Simulation summary

With HSE06 hybrid DFT, we obtain for a H–Fe defect pair (Hᵢ–Fe_{Ga}) in GaN (M_tot = 5 μ_B at q = +1, M_tot = 4 μ_B at q = 0, metastable state at q = +1) (remark: the carrier changes its orbital on the way; one vibration describes it poorly; from an extrapolated curve; such barriers missed their lab check, and real ones can be far lower) a classical barrier for electron capture at charge state +1 (configuration-coordinate diagram) of 0.28 eV.
With r2SCAN meta-GGA, we obtain for Zn on Si's site next to interstitial O in diamond cubic Si (space group Fd-3m) (net spin 0 μB at charge 0 and 1 μB at charge -1, in a metastable form at charge 0) (remark: from an extrapolated curve; such barriers missed their lab check, and real ones can be far lower) a classical barrier for electron capture at charge state 0 (configuration-coordinate diagram) of 0.00 eV.
Calculations on a vacancy–Hf defect pair (VO–HfGa) in β-Ga₂O₃ (space group C2/m) (CN(Ga site) = 6 O at 2.00 Å on average, CN(O site) = 3 Ga at 1.87 Å on average, total moment 1 μ_B in the +2 charge state and 0 μ_B in the +1 charge state, using the metastable structure of the +2 charge state) with HSE06 hybrid DFT (remark: one charge is never the lowest (negative U); the pair isn't bound at some charges; from an extrapolated curve; such barriers missed their lab check, and real ones can be far lower) yield a classical barrier for electron capture at charge state +2 (configuration-coordinate diagram) of 0.28 eV.
Calculations on a Re substitutional on Al (ReAl) in AlN (spin state with total moment 1 μB for defect charge +3 and 2 μB for defect charge +2) with DD-r²SCAN (remark: from an extrapolated curve; such barriers missed their lab check, and real ones can be far lower) yield a classical hole capture barrier at charge +2 from the configuration coordinate diagram of 0.00 eV.
With r2SCAN meta-GGA, we obtain for Si on N's site next to interstitial H in beta-Si3N4 (space group P63/m) (on the N site with 3 Si neighbours at a mean 1.74 Å, net spin 1 μB at charge -1 and 0 μB at charge -2, in a metastable form at charge -1) (remark: one charge is never the lowest (negative U); the pair isn't bound at some charges; from an extrapolated curve; such barriers missed their lab check, and real ones can be far lower) a classical hole capture barrier at charge -2 from the configuration coordinate diagram of 1.67 eV.
With DD-r²SCAN, we obtain for a vacancy–F defect pair (VC–FC) in 4H-SiC (space group P6₃mc) (kk configuration on C sites, total magnetic moment 1 μ_B for q = +2 and 0 μ_B for q = +1, metastable configuration for q = +1) (remark: from an extrapolated curve; such barriers missed their lab check, and real ones can be far lower) a classical barrier for electron capture at charge state +2 (configuration-coordinate diagram) of 1.05 eV.
With DD-r²SCAN, we obtain for S on As's site next to a vacancy of As in zinc-blende GaAs (space group F-43m) (net spin 0 μB at charge 0 and 1 μB at charge -1) (remark: the same atoms are lower as another defect; it has rearranged away from the named sites; one vibration describes it poorly; such barriers missed their lab check, and real ones can be far lower) a classical barrier for electron capture at charge state 0 (configuration-coordinate diagram) of 0.07 eV.
Calculations on an As substitutional on O (AsO) in monoclinic ZrO₂ (space group P2₁/c) (O site surrounded by 3 Zr atoms averaging 2.09 Å away, m_tot(q = +3) = 0 μB, m_tot(q = +2) = 1 μB, q = +3 not in its ground-state configuration) with HSE06 hybrid DFT (remark: it has rearranged away from the named sites; one charge is never the lowest (negative U); such barriers missed their lab check, and real ones can be far lower) yield a classical barrier for electron capture at charge state +3 (configuration-coordinate diagram) of 0.59 eV and a Marcus barrier height for electron trapping at the defect with charge +3 of 0.13 eV.
Calculations on Ti on Hf's site next to interstitial H in monoclinic HfO2 (space group P21/c) (net spin 0 μB at charge +1 and 1 μB at charge 0, in a metastable form at charge +1) with DD-r²SCAN (remark: such barriers missed their lab check, and real ones can be far lower) yield a classical barrier for electron capture at charge state +1 (configuration-coordinate diagram) of 0.82 eV and a Marcus barrier height for electron trapping at the defect with charge +1 of 0.84 eV.
Calculations on an As substitutional on Al (AsAl) in alpha-Al₂O₃ (space group R-3c) (spin state with total moment 0 μB for defect charge -2 and 1 μB for defect charge -3) with HSE06 hybrid DFT (remark: one charge is never the lowest (negative U); such barriers missed their lab check, and real ones can be far lower) yield a classical barrier for electron capture at charge state -2 (configuration-coordinate diagram) of 0.34 eV.
With HISS, we obtain for a Te substitutional on O (TeO) in bixbyite In₂O₃ (space group Ia-3) (spin state with total moment 1 μB for defect charge +5 and 0 μB for defect charge +4) (remark: one charge is never the lowest (negative U); it has rearranged away from the named sites; an unsure charge correction; the host also self-traps holes; such barriers missed their lab check, and real ones can be far lower) a classical hole capture barrier at charge +4 from the configuration coordinate diagram of 0.00 eV and a Marcus barrier for hole capture in charge state +4 of 0.00 eV.
With HISS, we obtain for Sn on Ga's site next to a vacancy of Ga in InGaZnO4 (space group P2/m) (with its cations ordered, net spin 1 μB at charge +1 and 2 μB at charge 0, in a metastable form at charge +1) (remark: may be a broken-symmetry spin state; one charge is never the lowest (negative U); the spin is unsure; the carrier's state changes on the way, so the curve is extrapolated; from an extrapolated curve; such barriers missed their lab check, and real ones can be far lower) a classical barrier for electron capture at charge state +1 (configuration-coordinate diagram) of 0.44 eV.